When F$_6$Mg$_2$Sr in P$\bar{3}$1m is calculated with BLYP, the reciprocal of the direction-averaged inverse hole effective mass is 5.747 m₀.
We ran DFT (r2SCAN) on the Ti$_{\mathrm{Au}}$ defect in L12 AuCu$_3$ (1 in 8) and found that its electronic density of states near the Fermi level (within about 0.4 eV) is 0.358 states/eV per atom.
When a (010) slab of BeTe$_2$Zn (about 8 Å thick ({11-20} on the underlying hexagonal axes), with S for the outermost Te) is calculated with mBEEF, the ionization energy is 6.06 eV.
When the RuYZn$_2$(100) surface in I4/mmm (6.0 Å film) is calculated with hybrid DFT (HSE06), the WF is 4.15 eV.
When a sheet of Ge2SeTe in R3m (1 layer) is calculated with MGGAC (remark: doubtful), the EA is 3.45 eV.
When the Mo$_2$TaTi(110) surface in P4mm (4.4 Å film) is calculated with hybrid DFT (HSE06), the WF is 4.46 eV.
When Cr substituting for Nb in A15 Nb3Pt in Pm-3n (1 in 24) is calculated with hybrid DFT (HSE06), the ΔE$_{sub}$ is 0.57 eV.
We ran DFT (PBEsol) on the Cu3Au-type Pt$_3$Ti(311) surface (4.7 Å film) and found that its electronic density of states near the Fermi level (within about 0.2 eV) is 0.645 states/eV per atom.